Computed values

r²SCAN+rVV10 predicts that orthorhombic ZrSi (111) grown on hexagonal BN (0001) has a closest atomic contact across the interface of 3.42 Å and an interfacial dipole energy of 0.53 eV.
DFT (r2SCAN) gives amorphous Ta0.6La0.4O2.1 on GaN (remark: a learned potential made the glass) a volumetric mass density of the gate dielectric of 6.971 g cm⁻³ and an ε$_{inf}$ (insulator) of 3.985.